Calculated properties

When strontium orthoplumbate in No. 14 is calculated with MACE-MPA-0 (machine-learned potential), the Hill shear modulus is 16.14 GPa, the modulus of elasticity (Hill average) is 44.56 GPa, the VRH Poisson's ratio is 0.380, the longitudinal acoustic velocity (polycrystalline average) is 3.764 km s⁻¹, the transverse wave speed c$_T$ in a polycrystalline solid is 1.656 km s⁻¹ and the Debye temperature derived from elastic moduli is 212.4 K.